DFT results

low-density a-InGaZnO4 (ρ = 5.24 g/cm³), O atom (bonded to 2 In and 1 Ga; 2.74 Å from the defect) at an O vacancy (charge +2; the missing O was bonded to 2 In and 1 Ga; nearest metals In at 2.4 Å, Ga at 2.5 Å, In at 2.6 Å, Ga at 3.2 Å and In at 3.4 Å) by HSE06 on r2SCAN geometries (remark: such values missed their lab check; a learned potential made the glass) → NQCC C_Q for ¹⁷O 4.61 MHz